compound & case & theory & net upward shift of the nitrogen atom 5.43 fs into the trajectory [Å] & net upward shift of the nitrogen atom 10.38 fs into the trajectory [Å] & net upward shift of the nitrogen atom 15.91 fs into the trajectory [Å] & net upward shift of the nitrogen atom 23.6 fs into the trajectory [Å] & net upward shift of the nitrogen atom 35.5 fs into the trajectory [Å] & net upward shift of the nitrogen atom 50.67 fs into the trajectory [Å] \\
\hline
bare cubic TaN(100) & recoil ejection of N from the surface, single trajectory, 10.02 eV given to the N on top of the slab (5 N-Ta bonds to the surface), directed 25° off the outward normal along a random unobstructed azimuth, 0.77 nm² lateral cell, 0 K & r²SCAN molecular dynamics & 0.57 & 1.05 & 1.52 & 2.01 & 2.54 & 3.00 \\